## cubic C [Fd-3m], substitutional Be atom next to a substitutional Mg atom, charge -1, spin 1/2, about Cs symmetry, nucleus: Be with 6 C at 1.62 to 1.92 Å and 1 Mg at 1.91 Å, part of the defect, 3.43 Å from the atom with the most spin
r2SCAN on HSE06 geometries results
isotropic part of the beryllium-9 hyperfine coupling tensor: 0.66 MHz
⁹Be dipolar HFC constant A<sub>dip</sub> (A∥ = A<sub>iso</sub> + 2A_dip): -0.15 MHz
⁹Be quadrupole coupling constant: 2.11 MHz
Voronoi spin population of the atom: 0.002 electrons

## aluminum nitride AlN, Be substituting for Al next to Zn substituting for Al, charge -1, spin 1/2, about Cs symmetry, nucleus: Be with 4 N at 1.80 to 1.84 Å, part of the defect, 1.81 Å from the atom with the most spin
PBEsol on HSE06 geometries results
isotropic part of the beryllium-9 hyperfine coupling tensor: 2.79 MHz
⁹Be dipolar HFC constant A<sub>dip</sub> (A∥ = A<sub>iso</sub> + 2A_dip): -0.55 MHz
⁹Be quadrupole coupling constant: 0.32 MHz
Voronoi spin population of the atom: 0.000 electrons